Computed values

Compound	Case	Theory	Remark	Result
hydroxylated HfO₂(001) of the monoclinic phase, with 7.6 bridging OH groups per nm²	reaction O-H* + O-TiCl3* → (O)2TiCl2* + HCl (later ligand exchange; following O-H* + TiCl4 → O-TiCl3* + HCl; the grafted Ti is bonded to two O and one OH of the surface), in-plane supercell area of 1.06 nm²	rev-vdW-DF2//r²SCAN+rVV10	not checked against measurements	reaction energy (to the separated products) 1.97 eV; reaction energy (to the separated products, at the best site found) 0.79 eV
step NH* + O* → OH* + N* on the (100) facet of Rh	-	optB88-vdW//rev-vdW-DF2	not checked against measurements	reaction energy (each species adsorbed separately) 0.16 eV
otherwise bare InN(10-10)	reaction Ga(CH3)2* + H* → GaCH3* + CH4(g) (elimination from an adsorbed fragment; the group's CH3 leaves with the other site's H) at two bonded surface atoms (In-H and N-Ga(CH3)2), A = 1.61 nm² per surface cell	r²SCAN+rVV10	not checked against measurements; a carrier lies partly on the slab's underside; the surface rearranged as it relaxed	reaction energy (to the separated products) 0.39 eV; reaction energy (to the adsorbed products, before desorption) 0.14 eV; desorption energy of the gaseous product 0.25 eV
Y₂O₃ in the amorphous state	reaction Y-O + HCl → Y-Cl + H-O of one molecule with one Y-O bond, typical-bond average, N = 3	PBE0-D3(BJ) on r²SCAN+rVV10 geometries	the same calculation in r2SCAN+rVV10 missed its lab check on reaction energies; a learned potential made the glass; the search is unsure in glasses with a metal; at some sites the attacked bond doesn't fully break; at some sites it includes a lasting rearrangement of the glass	reaction energy (from the free gas and the empty glass, negative if favourable) -0.69 eV
splitting of chemisorbed CH₃CH into adsorbed CH₂CH and a hydrogen adatom on Al-terminated NiAl(100)	-	optB88-vdW//rev-vdW-DF2	not checked against measurements	reaction energy (each species adsorbed separately) -0.14 eV
CCH₂CHCCCHCHC* + O* -> CCHCHCCCHCHC* + OH* on Ir (100)	-	rev-vdW-DF2	not checked against measurements	reaction energy (each species adsorbed separately) -0.20 eV
surface reaction CH₃CH₂I_ads → CH₃CHI_ads + H_ads on Mo(110) with 5.3 × 10¹⁴ cm⁻² of preadsorbed I	in-plane cell area 1.12 nm²	r²SCAN+rVV10//rev-vdW-DF2	not checked against measurements; the layer rearranges into a higher form than its reference, and a lower one may exist	reaction energy (each species adsorbed separately) 0.46 eV
dimerized Si(100)-(2×1) with one terminal Si-I bond per dimer atom	etch step (*Si)2(*SiI)SiI + H(g) → Si-H-Si, with the radical bridging the two atoms whose bond has parted (H• breaking the Si-Si back bond), simulation cell of 1.18 nm²	HSE06-D3(BJ)//r²SCAN+rVV10	not checked against measurements; includes the strain of a crowded layer	reaction energy (from the separated reactants to the product) -0.86 eV
the reaction CH3O* → CH3* + O* on Co/Si-terminated CoSi2(110)	-	optB88-vdW//rev-vdW-DF2	not checked against measurements	reaction energy (each species adsorbed separately) -1.03 eV
CH₃C(CH)CH* → CH₃C(C)CH* + H*, Al/Cu-terminated θ-CuAl₂(101)	-	optB88-vdW//rev-vdW-DF2	not checked against measurements; the surface itself rearranges	reaction energy (each species adsorbed separately) 0.19 eV
CC(O)CC(CF₂)O* → CCCC(CF₂)O* + O*, Al/Cu-terminated η2-CuAl(001), axes b < c < a	-	optB88-vdW//rev-vdW-DF2	not checked against measurements	reaction energy (each species adsorbed separately) -0.92 eV
surface step SiH₃Cl* → SiH₃* + Cl* on the Ni termination of δ-Ni₂Si(100) (cell axes b < a < c) covered beforehand with 2.9 PF₃ per nm²	in-plane cell area 1.05 nm²	optB88-vdW//rev-vdW-DF2	not checked against measurements; an adsorbed state may be short-lived; it may split as it lands; the layer rearranges into a higher form than its reference, and a lower one may exist	reaction energy (each species adsorbed separately) -0.33 eV
conversion of adsorbed Pt(cod) and adsorbed O into adsorbed Pt(cyclo[CH₂CH₂CHCHCH₂CHCHCH]) and adsorbed OH on platinum(111)	cod: 1,5-cyclooctadiene	rev-vdW-DF2	this method puts whole depositions too far uphill	reaction energy (each species adsorbed separately) 0.30 eV
SiF₄* → SiF₃* + F* on Ru/Si-terminated CsCl-type RuSi(110) with 14.4 Si/nm² preadsorbed	in-plane cell area 0.97 nm²	RPBE//rev-vdW-DF2	not checked against measurements; the surface itself rearranges	reaction energy (each species adsorbed separately) -0.20 eV
α-cristobalite SiO2(101) with 4.9 single silanols per nm²	reaction O-AlEt2* + H2O2 → O-AlEt(OOH)* + C2H6 (co-reactant's ligand exchange; following O-H* + AlEt3 → O-AlEt2* + C2H6; the grafted Al is bonded to one O and one OH of the surface), 1.63 nm² cell	rev-vdW-DF2//r²SCAN+rVV10	not checked against measurements	reaction energy (from the separated reactants to the separated products) -1.43 eV; reaction energy (from the separated reactants to the separated products, at the best site found) -1.82 eV; reaction energy (from the separated reactants to the adsorbed products, before desorption) -1.32 eV
reaction Ni(CH2CHCH2)(Cp)* + O* → Ni(Cp)* + CH2CHCH2O* on Ni(111)	-	rev-vdW-DF2	this method puts whole depositions too far uphill	reaction energy (each species adsorbed separately) -0.84 eV
otherwise bare InSb(110)	reaction Cl* + H* → HCl(g) (recombinative desorption) at two bonded surface atoms (In-Cl and Sb-H), A = 1.80 nm² per surface cell	ωB97M-V//r²SCAN+rVV10	not checked against measurements	reaction energy (to the separated products) 1.05 eV; reaction energy (to the adsorbed products, before desorption) 0.63 eV; desorption energy of the gaseous product 0.42 eV
reaction Ti(cyclo[CCHCHCHCH])(CH3)2(Cp)* → Ti(CH3)2(Cp)* + cyclo[CCHCHCHCH]* on Si-terminated TiSi(210) (axes b < c < a)	-	r²SCAN+rVV10//rev-vdW-DF2	this method puts whole depositions too far uphill; an adsorbate's ring lies on the surface, and has nearly left its metal	reaction energy (each species adsorbed separately) -0.68 eV
the reaction cyclo[C(CHC)CHCHCHCH]* → cyclo[C(CHC)CCHCHCH]* + H* on Al-terminated Ni2Al3(10-11)	-	rev-vdW-DF2	not checked against measurements	reaction energy (each species adsorbed separately) 0.26 eV
elementary step ZrBr₄(ads) + AlH₂(ads) → AlH₂Br(ads) + ZrBr₃(ads) on Al-terminated D0_23 ZrAl₃(110)	-	r²SCAN+rVV10//rev-vdW-DF2	this method puts whole depositions too far uphill	reaction energy (each species adsorbed separately) 0.25 eV
amorphous Si₂N₂O surface bearing 1.7 NH₂ groups, 3.4 OH groups and 3.4 NH groups per square nanometer	etch step (*N)(*O)2SiF + H2O(g) → (*O)2SiF(OH) + *NH (H2O breaking the Si-N back bond), Si centre, starting bond lengths Si–F 1.59 Å, Si–O 1.62 Å, Si–O 1.62 Å, Si–N 1.70 Å, 1.70 Å bond cleaved, surface area per cell 1.18 nm²	rev-vdW-DF2//r²SCAN+rVV10	not checked against measurements; its edge-sharing tetrahedra may be unusually reactive; one patch of a glass that a learned potential made; one site of one small amorphous model; the path runs on past a lower adduct; the surface is metastable, as it has a lower form	reaction energy (from the separated reactants to the product) -0.17 eV
HCOOH* dissociation to CHOH* + O* on CO/Ru(10-15) with 8.9 CO species/nm²	in-plane cell area 1.35 nm²	rev-vdW-DF2	not checked against measurements; the layer rearranges into a higher form than its reference, and a lower one may exist; the search may have missed a lower arrangement of the layer	reaction energy (each species adsorbed separately) 0.35 eV
(110) surface of tantalum carrying 3.3 F per nm² on the terrace	etch step *TaF3 + *F → TaF4(g) (the Ta is an adatom, and takes F from the terrace), surface area of 1.23 nm² per cell	rev-vdW-DF2//r²SCAN+rVV10	not checked against measurements; the initial surface has a lower form	reaction energy (to the adsorbed products, before desorption) -0.06 eV; reaction energy (to the adsorbed product in its lowest form found) -0.30 eV
bare GaSb(110)	etch step (*Sb)2(*SbCl)GaCl → the surface without it + GaCl(g) (GaCl leaving; once the site has reacted with 1 Cl2), 1.58 nm² cell	r²SCAN+rVV10	not checked against measurements; it's only for a move to another site	reaction energy (to the adsorbed products, before desorption) 0.94 eV